Crystal, Space group, Method, Result
InP2N3, P6/mmm, r2SCAN+rVV10, DOS within ~0.4 eV of EF 0.200 states/eV per atom
AuBiP2O7, C2, GGA-PBEsol, mean atomic volume 14.1 Å3/atom